{"compound": "gold cadmium zirconium selenide Au6CdZrSe6", "space_group": "R3", "method": "GGA-PBE", "remark": "without LO-TO splitting", "highest optical phonon frequency at Γ [cm^-1]": 237}